Calculated properties

Calculations on MnCr3O6 (Ibca) with DFT-r2SCAN yield a ρ of 5.07 g/cm³, a decomposition energy (negative if stable) of 49 meV atom⁻¹ and a cohesive energy of 5.38 eV atom⁻¹.
With DFT-r2SCAN, we obtain for Co3Cr2Ge2 (R3m) a ρ of 8.03 g/cm³, a decomposition energy (negative if stable) of 102 meV atom⁻¹, a cohesive energy of 4.14 eV atom⁻¹ and a D(EF) of 0.56 per eV per atom.
Calculations on Br3I4Ta3Te (P3m1) with r2SCAN+rVV10 yield a ρ of 7.12 g/cm³, a decomposition energy (negative if stable) of -8 meV atom⁻¹ and a cohesive energy of 4.17 eV atom⁻¹.
With DFT-r2SCAN, we obtain for CaO5SiSn (P-1) a ρ of 4.53 g/cm³, a decomposition energy (negative if stable) of -3 meV atom⁻¹ and a cohesive energy of 5.78 eV atom⁻¹. When CaO5SiSn (malayaite, C2/c) is measured, the density is 4.3 g/cm³.
With r2SCAN+rVV10, we obtain for HgAu2Se2 (P41212) a ρ of 9.74 g/cm³, a decomposition energy (negative if stable) of 51 meV atom⁻¹ and a cohesive energy of 2.84 eV atom⁻¹.
Calculations on Os6GaB3 (P-6m2) with DFT-r2SCAN yield a ρ of 17.45 g/cm³, a decomposition energy (negative if stable) of 54 meV atom⁻¹, a cohesive energy of 7.16 eV atom⁻¹ and a D(EF) of 0.26 per eV per atom.
Calculations on monoclinic Y2O3 (C2/m) with DFT-r2SCAN yield a ρ of 5.45 g/cm³, a decomposition energy (negative if stable) of 34 meV atom⁻¹ and a cohesive energy of 7.19 eV atom⁻¹. As measured, it has a density of 5.43 g/cm³ (monoclinic). As measured, Y2O3 (Ia-3) has a cohesive energy of 7.257 eV per atom (heats of formation).
Calculations on Ba2O6TiZr (Fm-3m) with DFT-r2SCAN yield a ρ of 6.16 g/cm³, a decomposition energy (negative if stable) of 1 meV atom⁻¹ and a cohesive energy of 6.65 eV atom⁻¹.
With DFT-r2SCAN, we obtain for MgS (F-43m) a ρ of 2.06 g/cm³. When MgS (Fm-3m) is measured, the density is 2.68 g/cm³ (pycnometry).
With DFT-r2SCAN, we obtain for PtTl2 (I4/mcm) a ρ of 13.90 g/cm³, a cohesive energy of 3.38 eV atom⁻¹ and a D(EF) of 0.41 per eV per atom.
With DFT-PBE, we obtain for TaNiP (P-62m) a ρ of 11.42 g/cm³, a decomposition energy (negative if stable) of 57 meV atom⁻¹, a cohesive energy of 6.17 eV atom⁻¹ and a D(EF) of 0.48 per eV per atom.
Calculations on anti-ReO3-type sodium nitride with DFT-r2SCAN yield a ρ of 1.32 g/cm³, a decomposition energy (negative if stable) of 248 meV atom⁻¹, a cohesive energy of 1.81 eV atom⁻¹ and a D(EF) of 0.11 per eV per atom.
With r2SCAN+U, we obtain for CsMn2F6 (Imma) a ρ of 3.97 g/cm³ and a decomposition energy (negative if stable) of -16 meV atom⁻¹.
Calculations on Cs2F5KPb (I4mm) with DFT-r2SCAN yield a ρ of 4.97 g/cm³, a decomposition energy (negative if stable) of 7 meV atom⁻¹ and a cohesive energy of 3.83 eV atom⁻¹.
With DFT-PBEsol, we obtain for Lu2Ge2O7 (lutetium pyrogermanate) (C2/m) a ρ of 6.78 g/cm³.
With DFT-r2SCAN, we obtain for LuAu (Cmcm) a ρ of 13.90 g/cm³, a cohesive energy of 4.81 eV atom⁻¹ and a D(EF) of 0.68 per eV per atom.